DFT results

According to DD-r2SCAN, a substitutional P dopant next to a substitutional Sb dopant in germanium-I (net magnetization 0 μB (q = +2), 1 μB (q = +1)) (remark: one charge is never the lowest (negative U); the pair isn't bound at some charges; from an extrapolated curve; such barriers missed their lab check, and real ones can be far lower) has a classical electron capture barrier at charge +2 from the configuration coordinate diagram of 0.02 eV, a Marcus barrier for electron capture in charge state +2 of 0.01 eV, a classical hole capture barrier at charge +1 from the configuration coordinate diagram of 0.01 eV and a Marcus barrier for hole capture in charge state +1 of 0.02 eV.
According to DD-r2SCAN, a substitutional Mg impurity at the Si site next to a C self-interstitial in 4H-carborundum (Si site with quasi-cubic stacking, spin magnetic moments of 1 μB in the +1 charge state and 0 μB in the 0 charge state, with the 0 state in a metastable atomic configuration) (remark: it has rearranged away from the named sites; such barriers missed their lab check, and real ones can be far lower) has a classical electron capture barrier at charge +1 from the configuration coordinate diagram of 2.26 eV, a Marcus barrier for electron capture in charge state +1 of 0.66 eV and a Marcus barrier for hole capture in charge state 0 of 0.10 eV.
According to HSE06 hybrid DFT, a substitutional As impurity at the O site in monoclinic zirconium oxide in P2$_1$/c (O sublattice position coordinated by 3 Zr atoms, mean separation 2.09 Å, total spin magnetization 1 μB (charge state +6), 0 μB (charge state +5), metastable state of the +6 defect) (remark: it has rearranged away from the named sites; one charge is never the lowest (negative U); an unsure charge correction; the host also self-traps holes; such barriers missed their lab check, and real ones can be far lower) has a classical hole capture barrier at charge +5 from the configuration coordinate diagram of 0.29 eV.
According to HSE06 hybrid DFT, a substitutional Sn impurity at the Ga site next to a substitutional W impurity at the In site in monoclinic indium gallium zinc oxide in P2/m (cation-ordered structure, In site coordinated by 6 O, average distance 2.19 Å, total magnetic moment 1 μB for q = +3 and 2 μB for q = +2) (remark: the same atoms are lower as another defect; the pair isn't bound at some charges; from an extrapolated curve; such barriers missed their lab check, and real ones can be far lower) has a classical electron capture barrier at charge +3 from the configuration coordinate diagram of 0.02 eV, a Marcus barrier for electron capture in charge state +3 of 0.02 eV, a classical hole capture barrier at charge +2 from the configuration coordinate diagram of 0.65 eV and a Marcus barrier for hole capture in charge state +2 of 0.51 eV.